Simulation summary

We ran rev-vdW-DF2 on atomic Si on the Al-terminated γ-TiAl(110) surface (indices of the four-atom cell, 1.5 Si atoms/nm², most stable site) (remark: metastable, as a structure with a displaced host atom lies lower) and found that its Si z-coordinate relative to the top atoms of the clean slab (positive towards vacuum) is 1.04 Å, its shortest Si–Al distance is 2.47 Å, its shortest Si–Ti distance is 2.58 Å and its net charge on silicon (Bader partitioning) is -1.39 e.
When interstitial silicon just below the niobium (110) surface (1.6 Si atoms/nm², most stable site 2.15 to 4.3 Å deep) is calculated with rev-vdW-DF2 (remark: metastable, as a structure with a displaced host atom lies lower), the Si z-coordinate relative to the top atoms of the clean slab (positive towards vacuum) is -3.40 Å, the shortest Si–Nb distance is 2.31 Å and the net charge on silicon (Bader partitioning) is -0.92 e.
We ran rev-vdW-DF2 on one substitutional Si at a first-layer N site on TiN(100) (Si relaxes off the site) and found that its Si z-coordinate relative to the top atoms of the clean slab (positive towards vacuum) is 1.15 Å, its distance of Si from the ideal lattice position is 1.15 Å, its shortest Si–Ti distance is 2.55 Å, its net charge on silicon (Bader partitioning) is -1.14 e and its Δr_max (host atoms) is 0.13 Å.